Simulation summary

| Formula | Space group | Case | Method | Remark | Result |
|---|---|---|---|---|---|
| Mg3Zn2O5 | R-3m | neutral Zn vacancy, 40-atom cell | DFT (PBEsol) | - | total magnetic moment per cell 1.942 μB; maximum atom-resolved spin moment 0.192 μB |
| Al2O3 (aluminum(III) oxide) | R-3, #148 | N_O, 1 of 24 replaced | mBJ | - | total magnetic moment per cell 1 μB; maximum atom-resolved spin moment 0.579 μB |
| KNbO3 | Amm2 | W substituting for Nb, under -1% of biaxial strain in the (100) plane, 25% W | HSE06 hybrid DFT | doubtful | total magnetic moment per cell 0.494 μB; maximum atom-resolved spin moment 0.168 μB |
| TiSnS2Se2 | P3m1 | neutral Se vacancy (next to 3 Ti), 24-atom cell | r2SCAN meta-GGA | - | total magnetic moment per cell 2 μB; maximum atom-resolved spin moment 0.615 μB |
| columbite titanium(IV) oxide | - | neutral V_Ti, 24-atom simulation cell | rSCAN | - | total magnetic moment per cell 4 μB; maximum atom-resolved spin moment 0.662 μB |
| LaBN2 | P-1, #2 | neutral V_B (site 1 of 3), 24-atom simulation cell | DFT (PBE) | - | total magnetic moment per cell 1 μB; maximum atom-resolved spin moment 0.323 μB |
| CoCuAl2 | P4/mmm, #123 | neutral V_Co, 32-atom simulation cell | DFT (PBEsol) | doubtful | total magnetic moment per cell 0.003 μB |
| WO3 (tungstia) | P-421m, #113 | N_O (next to 1 W), 8.33% N-doped | DFT (PBE) | - | total magnetic moment per cell 1 μB; maximum atom-resolved spin moment 0.579 μB |
| AgCrSe2 | R3m | Co substituting for Ag, under +1% of biaxial strain in the (0001) plane, 1 in 7 | DFT (PBE) | - | total magnetic moment per cell 23 μB; maximum atom-resolved spin moment 2.883 μB |
| tetragonal InTe | I4/mcm | Pb substituting for In (4-fold site), 1 in 16 | HSEsol | doubtful | total magnetic moment per cell 1 μB |
| IrCo2CuAl4 | R-3m, #166 | Au_Cu, 1 of 4 replaced | DFT (PBEsol) | doubtful | total magnetic moment per cell 0.955 μB |
| BaBe3O4 | P-62c, #190 | F_O (5-fold site), 1 of 32 replaced | DFT (PBE) | - | total magnetic moment per cell 1 μB; maximum atom-resolved spin moment 0.030 μB |
| CdZnTe2 | P3m1, #156 | In_Cd (site 2 of 3), 8.33% In-doped | DFT (PBE) | doubtful | total magnetic moment per cell 0.343 μB; maximum atom-resolved spin moment 0.055 μB |
| SnGeSi2O8 | Cmmm, #65 | neutral V_Si, 24-atom simulation cell | DFT (PBE) | - | total magnetic moment per cell 3.969 μB; maximum atom-resolved spin moment 0.503 μB |
| Bi2InSbTe6 | - | Pb_Bi (site 2 of 2) in a sheet, 1 of 4 replaced | DFT (PBE) | doubtful | total magnetic moment per cell 0.001 μB; maximum atom-resolved spin moment 0.000 μB |
| W2Se3Te | P-3m1, #164 | I_Se (site 1 of 3), 1 of 18 replaced | DFT (PBE) | doubtful: the moment doesn't fit the electron count, so bands are partly filled on this k-mesh | total magnetic moment per cell 0.557 μB; maximum atom-resolved spin moment 0.086 μB |